DFT results

Task: estimate the DFT-r2SCAN result for HfMnIrRh (F-43m) (remark: doubtful: it includes the strain energy of another functional's geometry).
Answer: energy of formation -0.8 eV per atom

Task: estimate the DFT-r2SCAN result for monoclinic As2Ga7InP6 (Cm, monoclinic).
Answer: energy of formation -0.5 eV per atom

Task: estimate the PBEsol+D3(BJ) result for Ag8Sn (I4/mmm) (remark: doubtful: it includes the strain energy of another functional's geometry).
Answer: energy of formation 0.0 eV per atom

Q: What does BEEF-vdW give for Pt2Ni5Al7 (P2/m)?
A: The energy of formation is -0.7 eV per atom.

Task: estimate the r2SCAN+rVV10 result for monoclinic ClI3MoO (Cm, monoclinic).
Answer: energy of formation -1.0 eV per atom

Task: estimate the DFT (LDA) result for tetragonal CsNaPo (P4/nmm, tetragonal).
Answer: energy of formation -1.0 eV per atom

Task: estimate the DFT-PBEsol result for Tl2ZrSe3 (P21/m).
Answer: energy of formation -0.9 eV per atom

Q: What does r2SCAN-L give for rhombohedral Al2Se6Zn3 (R3, rhombohedral) (remark: doubtful: it includes the strain energy of another functional's geometry)?
A: The energy of formation is -0.9 eV per atom.